The reaction Si-CH3 + CH3OH → Si-OCH3 + CH4 of one molecule with one Si-CH3 bond in amorphous carbon-doped silicon oxide (SiCOH) with a methyl/Si molar ratio of two thirds (represented by Si$_{27}$C$_{18}$O$_{45}$H$_{54}$) (at one 1.83 Å Si–C linkage selected for a low-energy saddle point, target Si bonded to 3 O and 1 C, leaving C to 3 H and 1 Si, with Si–C–X angles of 111°, 111° and 111°) was studied in PBE0-D3(BJ) on r²SCAN+rVV10 geometries (remark: the glass is a bond-switching model), where its calculated gamma-point energy gap of the simulation cell before exposure to the molecule equals 7.88 eV, its calculated Γ-point band gap of the supercell in the pre-reaction complex equals 6.99 eV, its calculated band gap E$_g$ at Γ for the transition structure equals 6.70 eV and its calculated product-state energy gap of the cell at the Gamma point equals 7.58 eV.

Within r²SCAN ΔSCF on r²SCAN+rVV10 geometries, a C atom (bonded to 2 C and N) of intact adsorbed aniline on p(2×2) asymmetric-dimer reconstruction of clean Ge(100) (at a coverage of 0.78/nm²) (remark: not checked against measurements) is found to have an initial-state part of the C 1s shift (relative to C bonded to N and 2 C in gaseous aniline) of 1.73 eV.

Within r²SCAN + Landauer transport, Ta at the Σ3(111)[1$\bar{1}$0] symmetric tilt CTB of fcc Cu (substituted for Cu, areal solute concentration 1.51 atoms/nm²) (remark: this method missed its lab check on pure metals' clean boundaries; the solute hardly binds there; the solute's site lies off the boundary plane; may not be converged) is found to have a segregation-induced change in GB specific resistance of 0.375 fΩ m², a resistance-area product of 0.400 fΩ m², a R̄ of 30.9 % and a Landauer conductance divided by cross-sectional area of 0.7712 ×10¹⁵ S/m².

the gas-phase ion-pair formation e⁻ + Nb(NtBu)(OH) → Nb(OH)⁻ + NtBu⁺ (rearranged) + e⁻ was studied in B2GP-PLYP-D3(BJ)//ωB97X-D3(BJ) (remark: not checked against measurements; a ground state's spin is unsure), where its minimum energy thermochemically required for the reaction at 0 K equals 11.04 eV.

gaseous AlCl(OtBu) (name: (tert-butoxo)chloroaluminium) was studied in ωB97M-V without VV10//ωB97X-D3(BJ), where its molecular dipole moment equals 1.28 D.

gaseous Si(vinyl)Cl3 (name: trichloro(vinyl)silane) was studied in B2GP-PLYP-D3(BJ)//ωB97X-D3(BJ) (remark: not checked against measurements), where its ionisation energy (vertical) equals 10.83 eV, its adiabatic ionization potential equals 10.17 eV, its adiabatic EA equals 0.30 eV and its vertical detachment energy of the anion equals 2.46 eV.

Within hybrid DFT (HSE06), N at a substitutional site in c-silicon (charge 0, spin 1/2, about C3v symmetry, nucleus: Si with 4 Si at 2.32 to 2.35 Å, 2.32 Å from the atom with the most spin, mean of 3 alike) (remark: the isotropic part lacks core polarization) is found to have a Si-29 contact hyperfine constant of 9.15 MHz and an axial component b of the ²⁹Si hyperfine tensor (A∥ = a + 2b) of -1.25 MHz.

Au replacing Al in alpha-aluminum oxide (#167) (charge state -2) was studied in DFT (r2SCAN) (remark: such values missed their lab check), where its O 1s binding-energy shift from the defect-free crystal in the initial-state approximation (average of 3 atoms 2.1 Å from the defect center) equals -1.18 eV, its O 1s binding-energy shift from the defect-free crystal in the initial-state approximation (average of 3 atoms 2.7 Å from the defect center) equals -1.72 eV, its O 1s binding-energy shift from the defect-free crystal in the initial-state approximation (average of 3 atoms 2.9 Å from the defect center) equals -0.57 eV and its initial-state O 1s BE shift vs. pristine bulk (one atom, 4.2 Å from defect center) equals -1.11 eV.